First-principles data

crystal, symmetry, system, theory, result, measured
rhombohedral PbSiGe₂, "R3m, No. 160", "P dopant on a Ge site (next to 1 Pb and 3 Si), 1 out of 14", PBE, "cell length a 4.230 angstrom; lattice parameter c 21.14 angstrom; ⟨d_NN⟩ (dopant site, 4-fold coordination) 2.560 angstrom; change in average atomic volume 0.035 %", -
AlB2-type yttrium diboride, "P6/mmm, No. 191", "ε_biaxial = -1%, strain plane (0001)", PBE, cell length a 3.263 angstrom; lattice parameter c 3.874 angstrom, "unstrained YB2 (hexagonal, P6/mmm): a = 3.298, c = 3.843 Å"
rhombohedral CoZnO₃, "R-3, No. 148", -, PBEsol, cell length a 4.888 angstrom; lattice parameter c 13.52 angstrom, -
Y2Sc3N5, Immm, -, PBE, cell length a 3.307 angstrom; unit-cell parameter b 4.698 angstrom; lattice parameter c 16.57 angstrom; crystallographic density D_x 4.938 g/cm^3; avg. NN distance r_NN 2.302 angstrom; shortest interatomic distance 2.245 angstrom, -